Simulation summary

PBEsol predicts that Rh$_2$Pd$_3$Pt$_3$ (C222) has a wavenumber of the lowest-lying optical phonon at the Brillouin zone centre (negative if imaginary) of 88.18 cm^-1.

PBEsol predicts that Eu$_2$CuH$_6$ (P-3m1) has a wavenumber of the lowest-lying optical phonon at the Brillouin zone centre (negative if imaginary) of 112.6 cm^-1.